PBEsol gives TaMnCoRh [I$\bar{4}$m2] a volume of 13.0 Å³/atom.
r²SCAN0 gives ordered Sr$_{0.5}$Ca$_{0.5}$LaAgTe$_3$ [Pm] a theoretical band gap of 2.28 eV.
PBEsol gives Fe$_4$MnPd$_2$Ni [P4/mmm] a magnetic moment of 1.96 μB/atom.
rVV10 gives C$_{10}$H$_{14}$O$_4$Pt [P$\bar{1}$] ((001) biaxial strain, ε = -0.8%) an energy relative to the unstrained cell of 0.118 meV/atom and a mean in-plane stress, positive in tension of -0.249 GPa.
r²SCAN gives ZrSeTe [I212121] a theoretical band gap of 1.26 eV.
r²SCAN+D3(BJ) predicts that C$_3$H$_3$N$_7$S$_3$ [P$\bar{1}$] has a volume of 13.5 Å³/atom.
HSE06 gives Mg$_2$SnSe$_4$ [Fd$\bar{3}$m] ((001) biaxial strain, ε = +0.8%) a theoretical band gap of 0.47 eV.
r²SCAN+D3(BJ)-ATM predicts that Cs$_2$KHS$_2$O$_8$ [C2/m] has an electron effective mass of 0.49 m_e.